Simulation summary

| crystal | system | functional | remark | lowest principal value of the defect elastic dipole, q = +1, Fermi energy at the valence-band maximum (expansion positive) [eV] | intermediate principal double-force moment of the defect (elastic dipole, positive = expansive), charge +1, Fermi level at the top of the valence band [eV] | largest principal elastic dipole component, q = +1, Fermi level referenced to and set at the VBM (positive sign for lattice dilation) [eV] |
|---|---|---|---|---|---|---|
| corundum (Al₂O₃) | Hf_Al–Y_Al center, minimum-energy configuration at every charge state | r2SCAN meta-GGA | not checked against measurements | 31.7 | 39.8 | 39.8 |